A surface Si atom (bonded to 4 Si, and to O of the adsorbate; 0.2 Å above the adsorbate-free surface's top heavy atom) beside intact adsorbed acetylacetone (enol) on bare Si(111), with adatoms and rest atoms (2×2) (coverage 0.65 per nm²) was studied in r²SCAN+rVV10 (remark: the real surface's full reconstruction is left out; at best metastable, as a reacted form is lower), where its shortest Si–Si bond length equals 2.42 Å, its maximum bond distance r_max(Si–Si) equals 2.61 Å and its length of the Si-O bond to the adsorbed species equals 1.71 Å.
the aqueous cleavage of the Si-O bond of Si(OH)2-O in the ring Si(OH)2O(SiH2O)4 (a cluster model of SiO2) by H3PO4 with H3O⁺ (3 further explicit waters, etchant at 1 mol/L, its parts already together, associative path) was studied in r²SCAN-D4/SMD//B3LYP-D4 (remark: this method missed its lab check), where its Δ‡G at 25 °C (greatest increase from the reactants or any preceding local minimum) equals 64.2 kJ/mol and its log10 of the Eyring rate constant per bond (s⁻¹) at 25 °C and 1 M preassociated etchant equals 1.5.